Simulation summary

SSnTe in P-3m1, no. 164 by HSE06 hybrid DFT => calculated band gap 0.00 eV
Sr-Li-Bi compound SrLiBi in P6<sub>3</sub>/mmc, no. 194 by optB88-vdW => hole mass (harmonic mean over directions) 0.108 m_e, shear modulus (Hill average) 26.76 GPa, Young's modulus (Hill average) 62.85 GPa, elastic constant C11 76.61 GPa, elastic constant C12 13.46 GPa
VZr3Ti2N6 in P-3m1, on the lattice of HfZr3Ti2N6 by N12 => density of states within about 0.4 eV of the Fermi level 0.531 states/eV per atom
Br<sub>3</sub>I<sub>2</sub>Tl<sub>5</sub> in C2/m, no. 12 by PET-OMAD-S (machine-learned potential) => formation energy -0.79 eV per atom
zirconium carbide (ZrC) in P6/mmm, no. 191 by r2SCAN meta-GGA => density of states within about 0.2 eV of the Fermi level 0.442 states/eV per atom
Zr-Ta-Ag-Au compound Zr<sub>4</sub>Ta<sub>4</sub>AgAu<sub>3</sub> in I4mm, no. 107 by r2SCAN meta-GGA => lowest optical phonon at the zone centre (negative if imaginary) 60.44 cm⁻¹
SnReS2Se2 in P-6m2 by rVV10 => formation energy -0.13 eV per atom
Pt-Pd-Zn compound PtPd<sub>2</sub>Zn in Pmmm, no. 47 by vdW-DF-cx => volume 14.4 Å³ per atom
Ni4LiSb in C2/m by r2SCAN meta-GGA (remark: without LO-TO splitting) => highest zone-center phonon 497 cm⁻¹
hafnium zirconium nickel sulfide (HfZrNiS<sub>4</sub>) in Cm, no. 8, under biaxial strain of +1% in the (001) plane by HISS => volume 19.3 Å³ per atom
Cd2Zn4SeS5 in P1, +3% uniaxial strain along [001] by SevenNet-l3i5+D3(BJ) (machine-learned potential) => energy relative to the unstrained cell 3.770 meV/atom, uniaxial stress, positive in tension 1.899 GPa
Ge<sub>3</sub>MoSiW in Cm, no. 8, +1% strain applied along the [100] axis by optB88-vdW => density of states within about 0.2 eV of the Fermi level 0.214 states/eV per atom